[r²SCAN] Tl2FePuO8 (P-1): sizes of spin moments (with spin-orbit coupling, Fe) = 3.06 μB, sizes of spin moments (with spin-orbit coupling, Pu) = 1.73 μB, net spin moment (with spin-orbit coupling) = 5.89 μB per formula unit
[r²SCAN] Mn2Pd4Pt3 (C2/m): sizes of spin moments (with spin-orbit coupling, Mn) = 4.12 μB
[r²SCAN] TiCo4Ir (F-43m): sizes of spin moments (with spin-orbit coupling, Ti) = 0.64 μB, sizes of spin moments (with spin-orbit coupling, Co) = 1.90 μB, sizes of spin moments (with spin-orbit coupling, Ir) = 0.64 μB, net spin moment (with spin-orbit coupling) = 6.97 μB per formula unit
[r²SCAN] Bi2MgRhO6 (P21/c): sizes of spin moments (with spin-orbit coupling, Rh) = 0.36 μB, net spin moment (with spin-orbit coupling) = 0.96 μB per formula unit
[r2SCAN+rVV10] Na2OsCl6 (R-3): sizes of spin moments (with spin-orbit coupling, Os) = 1.11 μB
[r2SCAN+rVV10] Li2AgReCl8 (P2/m): sizes of spin moments (with spin-orbit coupling, Ag) = 0.23 μB, sizes of spin moments (with spin-orbit coupling, Re) = 1.55 μB
[r²SCAN] Hf2Co3Zn2 (C2/m): sizes of spin moments (with spin-orbit coupling, Hf) = 0.17 μB, sizes of spin moments (with spin-orbit coupling, Co) = 1.37 μB, net spin moment (with spin-orbit coupling) = 3.09 μB per formula unit
[r²SCAN] Ta6FeRu (I4/mmm): sizes of spin moments (with spin-orbit coupling, Fe) = 1.91 μB, sizes of spin moments (with spin-orbit coupling, Ru) = 0.18 μB
[r2SCAN+rVV10] K2U2ZrS6 (C2/m): sizes of spin moments (with spin-orbit coupling, U) = 2.23 μB, sizes of spin moments (with spin-orbit coupling, Zr) = 0.27 μB, net spin moment (with spin-orbit coupling) = 5.77 μB per formula unit
[r2SCAN+U] CrTaO4 (chromium tantalate) (P21/c): sizes of spin moments (with spin-orbit coupling, Cr) = 2.46 μB
[r²SCAN] V2CSb (P63/mmc): sizes of spin moments (with spin-orbit coupling, V) = 0.71 μB
[r2SCAN+U] Ba2NiTe4O10Cl2 (P-1): sizes of spin moments (with spin-orbit coupling, Ni) = 1.67 μB
[r2SCAN+rVV10] TlAuNpTe3 (P21/m): sizes of spin moments (with spin-orbit coupling, Np) = 3.26 μB, net spin moment (with spin-orbit coupling) = 3.06 μB per formula unit
[r2SCAN+U] Bi4Cu3V2O14 (P-1): sizes of spin moments (with spin-orbit coupling, Cu) = 0.68 μB
[r2SCAN+U+rVV10] RaMnCl5 (Cc): sizes of spin moments (with spin-orbit coupling, Mn) = 3.71 μB
[r²SCAN] EuV2O6(IO3) (Pbcm): sizes of spin moments (with spin-orbit coupling, Eu) = 5.94 μB, net spin moment (with spin-orbit coupling) = 5.98 μB per formula unit
[r²SCAN] UNiGa5 (P4/mmm): sizes of spin moments (with spin-orbit coupling, U) = 1.99 μB
[r²SCAN] V6PtAl (Pm-3): sizes of spin moments (with spin-orbit coupling, V) = 0.10 μB
[r²SCAN] Rb4BaPu3O12 (Im-3m): sizes of spin moments (with spin-orbit coupling, Pu) = 1.77 μB, net spin moment (with spin-orbit coupling) = 5.64 μB per formula unit
[r²SCAN] La3NpO7 (P-1): sizes of spin moments (with spin-orbit coupling, Np) = 1.62 μB, net spin moment (with spin-orbit coupling) = 1.86 μB per formula unit
[r²SCAN] HfMn6Ga2Sn4 (P6/mmm): sizes of spin moments (with spin-orbit coupling, Hf) = 0.39 μB, sizes of spin moments (with spin-orbit coupling, Mn) = 3.58 μB, net spin moment (with spin-orbit coupling) = 20.23 μB per formula unit
[r2SCAN+U] SrBiFeO4 (P21/m): sizes of spin moments (with spin-orbit coupling, Fe) = 3.69 μB, sizes of spin moments (with spin-orbit coupling, O) = 0.16 μB
[r²SCAN] NaTl2GdF6 (I4/m): sizes of spin moments (with spin-orbit coupling, Gd) = 6.81 μB, net spin moment (with spin-orbit coupling) = 6.97 μB per formula unit
[r²SCAN] NbMnPt6 (P4/mmm): sizes of spin moments (with spin-orbit coupling, Mn) = 4.23 μB, net spin moment (with spin-orbit coupling) = 5.02 μB per formula unit
[r²SCAN] GdRuIrGe2 (I-4m2): sizes of spin moments (with spin-orbit coupling, Gd) = 7.07 μB
[r²SCAN] EuThGe2O7 (C2): sizes of spin moments (with spin-orbit coupling, Eu) = 6.66 μB, net spin moment (with spin-orbit coupling) = 6.96 μB per formula unit
[r2SCAN+U] RaFe2AmO5 (P4/nmm): sizes of spin moments (with spin-orbit coupling, Am) = 5.35 μB, net spin moment (with spin-orbit coupling) = 1.00 μB per formula unit
[r2SCAN+U+rVV10] Cs2InTiI6 (C2/m): sizes of spin moments (with spin-orbit coupling, Ti) = 1.00 μB
[r2SCAN+U] Ti2Sn(PO4)3 (R-3c): sizes of spin moments (with spin-orbit coupling, Ti) = 0.38 μB, net spin moment (with spin-orbit coupling) = 1.00 μB per formula unit
[r2SCAN+U] Ni2MnPtO8 (P2/m): sizes of spin moments (with spin-orbit coupling, Ni) = 1.01 μB, sizes of spin moments (with spin-orbit coupling, Mn) = 2.72 μB, sizes of spin moments (with spin-orbit coupling, Pt) = 0.30 μB, sizes of spin moments (with spin-orbit coupling, O) = 0.21 μB, net spin moment (with spin-orbit coupling) = 3.07 μB per formula unit
[r²SCAN] Sr2Pb2GdCu3O8 (P4/mmm): sizes of spin moments (with spin-orbit coupling, Gd) = 6.85 μB, sizes of spin moments (with spin-orbit coupling, Cu) = 0.00 μB
[r2SCAN+U+rVV10] CsTlCrCl6 (P312): sizes of spin moments (with spin-orbit coupling, Tl) = 0.26 μB, sizes of spin moments (with spin-orbit coupling, Cr) = 2.68 μB, net spin moment (with spin-orbit coupling) = 2.00 μB per formula unit